Calculated properties

Task: estimate the r²SCAN+D3(BJ) result for an In substitutional on vanadium in 1T-VSe2 in P-3m1 (1 out of 9).
Answer: density of electronic states g(E) within roughly 0.4 eV on either side of the Fermi level 0.540 states/eV per atom and degree of spin polarisation around E_F 61.89 %